DFT results

Pd₃WTi₂Ge₃ (space group No. 38) by DFT (r2SCAN) -> formation energy from the elements -0.43 eV per atom
Tb₂B (space group No. 166) by SevenNet-l3i5 (machine-learned potential) (remark: doubtful: it relaxed to a cell whose proportions differ from the given one's by over 8%) -> formation energy from the elements 0.05 eV per atom
PtTeCl₂ (space group No. 2) by GAM (remark: doubtful: it includes the strain energy of another functional's geometry) -> formation energy from the elements -0.45 eV per atom
In₃RhPd₂ (space group No. 164) by DFT-PBEsol -> formation energy from the elements -0.48 eV per atom
Al₂Co₃V (space group No. 123) by MS2 (remark: doubtful: it includes the strain energy of another functional's geometry) -> formation energy from the elements -0.54 eV per atom
ordered Cd₀.₅Mg₀.₅S (space group No. 31) by DFT (r2SCAN) -> formation energy from the elements -1.24 eV per atom
NbLuSe₄ (space group No. 13) by BEEF-vdW -> formation energy from the elements -1.00 eV per atom
Be2Ta (space group P6/mmm) by DFT (r2SCAN) -> formation energy from the elements -0.23 eV per atom